DFT results

[non-SCC DFTB (tight binding)] alpha-cristobalite O2Si [P41212]: ΔE relative to P6522 = -20.04 meV/atom